Computed values

Within r2SCAN+rVV10, Mg5Te4S (I-4m2) is found to have a B0 of 42 GPa.
Ca3PdBi2 (Pnma, no. 62) was studied in r2SCAN, where its B0 equals 42 GPa.
Within r2SCAN, La2CuAl7 (I4/mmm, no. 139) is found to have a B0 of 79 GPa.
Ti4FeZn (P4/mmm, no. 123) was studied in r2SCAN, where its B0 equals 138 GPa.
Mg8Zn3SnTe12 (P1, no. 1) was studied in r2SCAN+rVV10, where its B0 equals 33 GPa.
Within r2SCAN, MnCoB (Fmmm, no. 69) is found to have a B0 of 201 GPa.
Within r2SCAN+D4, Pt3Bi4Te2 (C2/m, no. 12) is found to have a B0 of 49 GPa.
Within r2SCAN, TiNiIr (P6_3/mmc, no. 194) is found to have a B0 of 251 GPa.
ordered Ga0.5Al0.5P (R3m, no. 160) was studied in r2SCAN+rVV10, where its B0 equals 91 GPa.
Tl2Cu2Zr3Se8 (C2/m, no. 12) was studied in r2SCAN+rVV10, where its B0 equals 38 GPa.
Ag16CuBe7Ge8S32 (I-4) was studied in r2SCAN, where its B0 equals 70 GPa.
Within r2SCAN, Mn2Zn5Ga (Pbam, no. 55) is found to have a B0 of 93 GPa.
NdMnIrSi2 (I-4m2, no. 119) was studied in r2SCAN, where its B0 equals 140 GPa.
Within r2SCAN, Ni2Zn3Si (Fd-3m) is found to have a B0 of 153 GPa.
LaRu2GeN (Cmcm, no. 63) was studied in r2SCAN, where its B0 equals 172 GPa.
MgV4O10 (P-1, no. 2) was studied in r2SCAN+U, where its B0 equals 106 GPa.